First-principles data

Y2PtNiC in P4/mmm, no. 123, V(C)⁰ center, 30-atom supercell
functional: r2SCAN
density of states within about 0.4 eV of the Fermi level: 0.515 states/eV per atom

Ti6N in P-31m, no. 162, C(N) center, 1 in every 4 substituted
functional: HSE06
density of states within about 0.4 eV of the Fermi level: 0.451 states/eV per atom

TiMn2S6 in C2/m, no. 12, sheet, 2-layer slab
functional: r2SCAN+rVV10
cleavage energy: 0.32 J/m2

CaScPt2Al in I-4m2, no. 119, (100) facet, 12.5 Å thick film
functional: HSEsol
calculated band gap: 0.00 eV